Simulation summary

[DFT (PBEsol)] ordered Sn0.25Ge0.25Si0.5O2 (space group Imm2), +1% biaxial strain in the (001) plane: lattice constant a = 6.225 Å, lattice constant b = 6.378 Å, lattice constant c = 5.726 Å, density = 5.486 g/cm³, mean distance to the nearest neighbour = 1.807 Å, shortest distance from O to its first shell of neighbours = 1.755 Å
[HSE06@PBE] LaOBiS2, isolated sheet, +1.6% biaxial strain in its plane: ionization potential = 5.66 eV
[PBE+U] W3MoSe12 (space group P4): calculated smallest direct gap = 0.397 eV
[DFT (PBEsol)] HfZr3S8 (space group C2/m): volume = 18.4 Å³ per atom